CaIrAsO6 [P-31c] was studied in r²SCAN shifted to the HSE06 gap, where its n(589 nm) equals 1.31. (O2)FeF6 [P-1] was studied in r²SCAN+rVV10 shifted to the HSE06 gap, where its n (λ = 589 nm, E at 19° to a) equals 1.87, its n (λ = 589 nm, E at 28° to b) equals 2.02 and its n (λ = 589 nm, E at 54° to c) equals 2.49. Within r²SCAN+rVV10 shifted to the HSE06 gap, Tl2InTaCl8 (thallium indium tantalum chloride) [P2/m] is found to have a n(589 nm) of 1.71. GdNb2O6 (gadolinium niobium oxide) [P-1] was studied in r²SCAN shifted to the HSE06 gap, where its n (λ = 589 nm, E at 3° to c) equals 1.35, its n (λ = 589 nm, E at 36° to a) equals 1.60 and its n (λ = 589 nm, E at 51° to b) equals 2.06. Within r²SCAN+rVV10 shifted to the HSE06 gap, C9H8N3O5SV [P2_1/m] is found to have a n(589 nm) of 2.45. Within r²SCAN shifted to the HSE06 gap, LaO(O2) [Cmcm] is found to have a RI at 589 nm (along a) of 2.36, a refractive index along the b axis at 589 nm of 2.69 and a RI at 589 nm (along c) of 4.69. Within r²SCAN shifted to the HSE06 gap, Rb3Ca2RhO6 (rubidium calcium rhodium oxide) [C2/m] is found to have a n(589 nm) of 1.04 and an α_direct at λ = 589 nm of 5.7 per μm. C20H5F5 [P-1] was studied in r²SCAN+rVV10 shifted to the HSE06 gap, where its n (λ = 589 nm, E at 33° to a) equals 1.56, its n (λ = 589 nm, E at 47° to c) equals 1.79 and its n (λ = 589 nm, E at 36° to b) equals 4.64. KNa2CuF8 [P-1] was studied in r²SCAN shifted to the HSE06 gap, where its n(589 nm) equals 1.29. Within r²SCAN shifted to the HSE06 gap, Li4RuIrO6 (lithium ruthenium iridium oxide) [C2] is found to have a n(589 nm) of 0.91. Rb2CeTbSe4 (rubidium cerium terbium selenide) [P2/m] was studied in r²SCAN+rVV10 shifted to the HSE06 gap, where its refractive index at 589 nm normal to the ab plane equals 2.08, its refractive index along the b axis at 589 nm equals 2.19 and its RI at 589 nm (along a) equals 2.19. NiPd2F9 (nickel palladium fluoride) [P321] was studied in r²SCAN+U shifted to the HSE06 gap, where its n(589 nm) equals 1.50. CeZr2MoO8 (cerium zirconium molybdenum oxide) [Cmmm] was studied in r²SCAN+U shifted to the HSE06 gap, where its n(589 nm) equals 2.38. Cs3LaF7 (cesium lanthanum fluoride) [Cm] was studied in r²SCAN shifted to the HSE06 gap, where its n(589 nm) equals 1.39. Within r²SCAN+U shifted to the HSE06 gap, Ba2CoSbO6 [C2/m] is found to have a refractive index along the b axis at 589 nm of 2.08, a n (λ = 589 nm, E at 32° to c) of 2.12 and a n (λ = 589 nm, E at 52° to a) of 2.28.